DFT results

With time-dependent LDA, we obtain for orthorhombic RuB₂ an energy of the dominant peak in the electron energy-loss spectrum from time-dependent DFT of 27.6 eV. Calculations on W2Re5SiB2 in P4/mbm with time-dependent r2SCAN yield an energy of the dominant peak in the electron energy-loss spectrum from time-dependent DFT of 27.3 eV. Calculations on RbMgCl3 in Pm-3m with time-dependent LDA yield an energy of the dominant peak in the electron energy-loss spectrum from time-dependent DFT of 22.3 eV. Calculations on MoReB₂ in Amm2 with time-dependent LDA yield an energy of the dominant peak in the electron energy-loss spectrum from time-dependent DFT of 27.7 eV. With time-dependent LDA, we obtain for Cs₂MoBr₆ in I4/mmm an energy of the dominant peak in the electron energy-loss spectrum from time-dependent DFT of 20.6 eV. With time-dependent LDA, we obtain for SeCl₄ in I4₁/amd an energy of the dominant peak in the electron energy-loss spectrum from time-dependent DFT of 19.9 eV. Calculations on MoTc₂B₄C in P3m1 with time-dependent LDA yield an energy of the dominant peak in the electron energy-loss spectrum from time-dependent DFT of 27.1 eV. Calculations on LiAlCl₄ in Pmn2₁ with time-dependent LDA yield an energy of the dominant peak in the electron energy-loss spectrum from time-dependent DFT of 19.7 eV. Calculations on RuOsB4 in Pmm2 with time-dependent LDA yield an energy of the dominant peak in the electron energy-loss spectrum from time-dependent DFT of 28.0 eV. With time-dependent LDA, we obtain for URh2B2C in I4/mmm an energy of the dominant peak in the electron energy-loss spectrum from time-dependent DFT of 31.4 eV. Calculations on LiMg₂AlO₄ in Cmmm with time-dependent r2SCAN yield an energy of the dominant peak in the electron energy-loss spectrum from time-dependent DFT of 24.3 eV. Calculations on LiCaMg in Cmcm with time-dependent r2SCAN yield an energy of the dominant peak in the electron energy-loss spectrum from time-dependent DFT of 9.5 eV. Calculations on HfRh₆Si₃P in P6̄m2 with time-dependent LDA yield an energy of the dominant peak in the electron energy-loss spectrum from time-dependent DFT of 23.6 eV. Calculations on AmCl₃ in P6₃/m with time-dependent LDA yield an energy of the dominant peak in the electron energy-loss spectrum from time-dependent DFT of 28.3 eV. With time-dependent r2SCAN, we obtain for C₉H in C2/m an energy of the dominant peak in the electron energy-loss spectrum from time-dependent DFT of 26.3 eV. Calculations on Mo2B in I4/m with time-dependent LDA yield an energy of the dominant peak in the electron energy-loss spectrum from time-dependent DFT of 25.2 eV. With time-dependent LDA, we obtain for RaH2 in P4/nmm an energy of the dominant peak in the electron energy-loss spectrum from time-dependent DFT of 23.2 eV. With time-dependent r2SCAN, we obtain for TcIrPt in Cmcm an energy of the dominant peak in the electron energy-loss spectrum from time-dependent DFT of 31.8 eV. With time-dependent LDA, we obtain for MoTc₃AlB₄ in Pmm2 an energy of the dominant peak in the electron energy-loss spectrum from time-dependent DFT of 26.1 eV. Calculations on Be₄N₂S in Fd3̄m with time-dependent r2SCAN yield an energy of the dominant peak in the electron energy-loss spectrum from time-dependent DFT of 23.8 eV. With time-dependent LDA, we obtain for rock salt MgS an energy of the dominant peak in the electron energy-loss spectrum from time-dependent DFT of 17.5 eV. With time-dependent LDA, we obtain for AlB₂ in P6/mmm an energy of the dominant peak in the electron energy-loss spectrum from time-dependent DFT of 22.5 eV. With time-dependent r2SCAN, we obtain for RhPt in P4/mmm an energy of the dominant peak in the electron energy-loss spectrum from time-dependent DFT of 33.8 eV. Calculations on Ra4BiS5 in I4/m with time-dependent LDA yield an energy of the dominant peak in the electron energy-loss spectrum from time-dependent DFT of 22.5 eV.